wurtzite AlN in P63mc, Sc on Al's site next to Ti on Al's site, charge -1, spin 1, about Cs symmetry, nucleus: Al with 4 N at 1.81 to 1.91 Å, 3.18 Å from the atom with the most spin, mean of 2 alike; DD-PBE0 on HSE06 geometries; quadrupole coupling eQVzz/h of ²⁷Al: -4.01 MHz; net spin on the atom (in its Voronoi cell): 0.009 electrons
sapphire (alumina), complex formed by Y substituting for Al and C substituting for Al, charge +2, spin 1/2, about C1 symmetry, nucleus: Al with 5 O at 1.80 to 1.95 Å, 1.85 Å from the atom with the most spin; DD-PBE0 on HSE06 geometries; quadrupole coupling eQVzz/h of ²⁷Al: 6.08 MHz; net spin on the atom (in its Voronoi cell): -0.003 electrons